crystal, space group, case, functional, result
LaTaN2S, P4mm, (100) surface, r2SCAN+D4, ionisation energy 5.21 eV
trigonal InWO, "P-3, no. 147", -, r2SCAN, formation energy from the elements -0.99 eV per atom
monoclinic Ba2Fe3RuGe4, "C2, no. 5", -, r2SCAN, B0 65 GPa
tetragonal ScIrH3, "P4/mbm, no. 127", -, the RPA on a reaction (on r2SCAN's orbitals), mean ΔE_RPA for complete H2 loss -0.52 eV per molecule
rhombohedral Ac4NiMn3O12, "R-3, no. 148", -, r2SCAN+U, V/N 12.4 Å³/atom
CoRuS4, P21/c, "double counting: fixed, bands: r2scan, kelvin: 600", "r2SCAN+DMFT at 600 K with a fixed double counting, paramagnetic", paramagnetic DMFT band gap 0.0 eV
hexagonal Fe3Co4B3, "P63mc, no. 186", -, r2SCAN, B0 217 GPa
cubic Mn2BeAl, "F-43m, no. 216", -, OFR2, formation energy from the elements -0.16 eV per atom